LaYIn4 intermetallic (F-43m) by r²SCAN → average La Bader charge 1.16 e, average Y Bader charge 1.41 e, average In Bader charge -0.64 e
GaCs2H3P4O14 (P21/c) by r²SCAN → average Cs Bader charge 0.93 e, average Ga Bader charge 2.13 e, average H Bader charge 0.67 e, average P Bader charge 3.88 e, average O Bader charge -1.54 e
dolomite CaMg(CO3)2 (R-3) by r²SCAN → average Ca Bader charge 1.67 e, average Mg Bader charge 1.78 e, average C Bader charge 2.38 e, average O Bader charge -1.37 e
AgSCl (Cm) by r2SCAN+rVV10 → average Ag Bader charge 0.63 e, average S Bader charge -0.08 e, average Cl Bader charge -0.55 e
yttrium zirconium fluoride YZr3F15 (C2/c) by r²SCAN → average Y Bader charge 2.45 e, average Zr Bader charge 2.93 e, average F Bader charge -0.75 e
strontium yttrium copper telluride SrYCuTe3 (Cmcm) by r2SCAN+rVV10 → average Sr Bader charge 1.50 e, average Y Bader charge 1.85 e, average Cu Bader charge 0.14 e, average Te Bader charge -1.16 e
C8H3ClN3OS4 (Pna21) by r2SCAN+rVV10 → average C Bader charge 0.36 e, average H Bader charge 0.12 e, average O Bader charge -1.19 e, average N Bader charge -1.34 e, average S Bader charge 0.55 e, average Cl Bader charge -0.24 e
strontium zinc arsenide Sr2ZnAs2 (Ibam) by r2SCAN+rVV10 → average Sr Bader charge 1.42 e, average Zn Bader charge 0.36 e, average As Bader charge -1.60 e
CaCoGa4 intermetallic (Pmma) by r²SCAN → average Ca Bader charge 1.34 e, average Co Bader charge -0.68 e, average Ga Bader charge -0.17 e
C14H12CdN4O5S2 (C2/c) by r2SCAN+rVV10 → average Cd Bader charge 1.27 e, average C Bader charge 0.47 e, average O Bader charge -1.24 e, average N Bader charge -1.37 e, average H Bader charge 0.29 e, average S Bader charge 0.16 e
MgLaB5O10 (P21/c) by r²SCAN → average La Bader charge 2.28 e, average Mg Bader charge 1.78 e, average B Bader charge 2.43 e, average O Bader charge -1.62 e
SrCoAsO6 (P312) by r2SCAN+U → average Sr Bader charge 1.72 e, average Co Bader charge 1.79 e, average As Bader charge 2.88 e, average O Bader charge -1.06 e